Calculated properties

vdW-DF2 run on cubic InMn4NiSe8 [F-43m, #216] (remark: doubtful) finished: calculated band gap = 0.00 eV
DFT (PBEsol) run on trigonal KIrS2 [P-3m1, #164] finished: lowest optical phonon at the zone centre (negative if imaginary) = 98.45 cm⁻¹, mean electronic relative permittivity = 8.851, long-wavelength refractive index (mean over directions) = 2.975
hybrid DFT (HSE06) run on tetragonal TaRu2Al5 [I4/mmm, #139] finished: lowest optical phonon at the zone centre (negative if imaginary) = 116.7 cm⁻¹
DFT (r2SCAN) run on orthorhombic CaIrPb2 [Cmcm, #63], under biaxial strain of +2% in the (001) plane finished: calculated band gap = 0.00 eV